Calculated properties

Ga6PAs2Sb3 [Pm], on the lattice of In6PAs2Sb3 by RPBE => calculated bandgap 0.00 eV
BiTl$_{2}$SbSe$_{4}$ [C2/m, No. 12], +1% (010) biaxial strain by HSEsol (remark: doubtful: the step to a band edge, which was taken from another method's bands, may not hold here) => calculated bandgap 0.00 eV
In$_{4}$Se$_{3}$S [P$\bar{6}$m2, No. 187] by rev-vdW-DF2 => calculated bandgap 0.30 eV
Hg5Se2Te3 [C2], +1.5% biaxial strain in the (001) plane by DFT-LDA => calculated bandgap 0.00 eV